At the MACE-MPA-0 (machine-learned potential) level, Ga2Al2BN5 (space group Imm2) shows a θ_D from elastic constants of 708.7 K.
At the DFT (PBEsol) level, MgY2Ag (space group Fm-3m) shows a θ_D from elastic constants of 245.8 K.
According to DFT (PBEsol), ZrGeO4 (zirconium germanate) (space group C2/m) has a θ_D from elastic constants of 349.7 K.
At the GFN1-xTB (tight binding) level, Cu2CdI4 (space group P-42m) shows a θ_D from elastic constants of 146.6 K.
At the DFT (PBEsol) level, ordered Cs0.75K0.25I (space group Cmmm) shows a θ_D from elastic constants of 99.79 K.
According to DFT (PBEsol), NbW2RuC4 (space group Cmm2) has a θ_D from elastic constants of 682.1 K.
At the DFT (PBEsol) level, CaCdSn2P4 (space group I-4) shows a θ_D from elastic constants of 221.4 K.
According to r2SCAN meta-GGA, MoRh2Al (space group P4/mmm) has a θ_D from elastic constants of 525.5 K.
At the DFT (PBEsol) level, ordered Hf0.25Zr0.75N (space group Pmmm) shows a θ_D from elastic constants of 627.3 K.
According to DFT (PBEsol), AgScS2 (space group P3m1) has a θ_D from elastic constants of 265.4 K.
At the DFT (PBEsol) level, Sr2N2Cl (space group C2/c) shows a θ_D from elastic constants of 305.6 K.
At the DFT (PBEsol) level, Sc4InAl3N8 (space group R3m) shows a θ_D from elastic constants of 848.3 K.
According to HSE06 hybrid DFT, ZrGaAl2 (space group I4/mmm) has a θ_D from elastic constants of 527.3 K.
At the DFT (PBEsol) level, Cs2TlInCl4 (space group P2/m) shows a θ_D from elastic constants of 128.6 K.
According to DFT (PBEsol), ZrVW2 (space group P4/mmm) has a θ_D from elastic constants of 221.7 K.
At the DFT (PBEsol) level, Ga2InN2As (space group P3m1) shows a θ_D from elastic constants of 359.5 K.